low-density a-InGaZnO₄ (ρ = 5.53 g/cm³), In atom (bonded to 5 O at 2.01 to 2.32 Å), undefected host, quenched structure no. 4 | r2SCAN (remark: such values missed their lab check, which had only other elements; a learned potential made the glass; the sign means little, as η is near 1) | ¹¹⁵In NQCC (C_Q) 268 MHz | η_Q 0.92